- KTaO3 (Pm-3m), Ir substituting for Ta, 1 in 7: optB88-vdW (remark: doubtful: it includes the strain energy of another functional's geometry) ΔE_sub 8.82 eV
- FeRh2Pt9 (P4/mmm), Ru substituting for Fe, 1 in 4: r2SCAN meta-GGA ΔE_sub 1.42 eV
- Zn4Cd2S3Te3 (P3m1), Hg_Cd center (next to 3 S and 1 Te), site fraction 1/8: HSE06 hybrid DFT ΔE_sub 0.98 eV
- Al5BN3As3 (P3m1), O_N center (site 1 of 3), site fraction 1/12: r2SCAN meta-GGA ΔE_sub -0.70 eV
- L12 Pt3Ti (Pm-3m), La_Ti center, site fraction 1/8: GGA-PBEsol (remark: doubtful) ΔE_sub 0.67 eV
- InPdCa (P31m), Li_Pd center (next to 3 Ca and 6 In), site fraction 1/9: DFT-LDA (remark: doubtful: it includes the strain energy of another functional's geometry) ΔE_sub 1.18 eV
- Pt12ScY3 (P4/mmm), Zr_Y center (site 2 of 2), site fraction 1/6: MACE-MPA-0 (machine-learned potential) ΔE_sub -0.30 eV
- Ru2B3 (P63/mmc), N substituting for B (6-fold site), 1 in 24: r2SCAN meta-GGA ΔE_sub 2.64 eV
- In3Se4 (R-3m), Mg substituting for In (3-fold site), 1 in 12: rVV10 ΔE_sub -1.19 eV
- Al12W (Im-3), Zr_Al center, site fraction 1/24: r2SCAN+SOC ΔE_sub -0.04 eV
- B20 NiSi (P213), Be substituting for Ni, 1 in 16: r2SCAN+rVV10 ΔE_sub 2.34 eV
- Ti2CrCo (Fm-3m), Nb substituting for Ti, 1 in 16: r2SCAN meta-GGA (remark: doubtful) ΔE_sub 0.20 eV
- InAu2Ca (Fm-3m), Cd_Au center, site fraction 1/16: PET-OMAD-S (machine-learned potential) ΔE_sub 0.46 eV
- BaPt4In6 (P-6m2), Pb substituting for In (12-fold site), 1 in 18: GGA-PBEsol ΔE_sub 0.53 eV
- CoSn2 (cobalt distannide) (I4/mcm), As_Co center, site fraction 1/8: PET-OMat-S (machine-learned potential) ΔE_sub 1.59 eV
- GaV2C (P63/mmc), Bi_Ga center, site fraction 1/8: r2SCAN+SOC ΔE_sub 2.23 eV
- SnGe4 (C2/m), Sb_Sn center, site fraction 1/6: HSE06 hybrid DFT (remark: doubtful: it includes the strain energy of another functional's geometry) ΔE_sub 0.24 eV
- Cr2WTiN2 (P4mm), O_N center (next to 1 Cr, 1 Ti and 4 W), site fraction 1/8: r2SCAN+rVV10 ΔE_sub -0.66 eV
- B2 RuAl (Pm-3m), Hf substituting for Al, 1 in 16: r2SCAN meta-GGA ΔE_sub -0.37 eV
- Al2GaInP4 (I-42m), Sn_Al center, site fraction 1/16: r2SCAN meta-GGA (remark: doubtful) ΔE_sub 2.50 eV
- Sn3Ge4Si5 (Pm), B_Si center (site 3 of 5), site fraction 1/10: HSE06 hybrid DFT (remark: doubtful: it includes the strain energy of another functional's geometry) ΔE_sub 1.31 eV
- Pt3YAs (I4mm), Au_Pt center (8-fold site), site fraction 1/15: PET-OMat-S (machine-learned potential) ΔE_sub 0.90 eV
- AlIr2NbSr (I-4m2), W_Nb center, site fraction 1/5: r2SCAN meta-GGA ΔE_sub 1.03 eV
- Y3PdAg2 (P-3m1), Pt substituting for Pd, 1 in 6: DFT-LDA (remark: doubtful: it includes the strain energy of another functional's geometry) ΔE_sub -0.82 eV
- InIr3B (R-3m), Hg_In center, site fraction 1/7: MACE-MPA-0 (machine-learned potential) ΔE_sub 1.46 eV
- Ag5CaF8 (I-4), Au_Ag center (4-fold site), site fraction 1/10: WC (remark: doubtful: it includes the strain energy of another functional's geometry) ΔE_sub 1.23 eV
- SiO2 (silica) (Cc), Ag_Si center (site 2 of 2), site fraction 1/12: r2SCAN meta-GGA (remark: doubtful: the cell isn't fully relaxed) ΔE_sub 12.97 eV
- La3Ag4Sn2Ge2 (C2/m), In substituting for Sn, 1 in 6: PET-MAD-S 1.6 (machine-learned potential) ΔE_sub 0.32 eV
- Zr4NiGa (I422), Zn substituting for Ni, 1 in 4: MACE-MPA-0 (machine-learned potential) ΔE_sub 0.33 eV
- AlGa5P6 (Pmm2), N_P center (site 1 of 4), site fraction 1/12: r2SCAN meta-GGA ΔE_sub 0.32 eV
- Al4CuMo (I4/mmm), Cd_Al center, site fraction 1/16: GGA-PBEsol ΔE_sub 0.81 eV
- Sc5Y3N8 (Cm), As_N center (site 4 of 8), site fraction 1/16: r2SCAN meta-GGA ΔE_sub 4.05 eV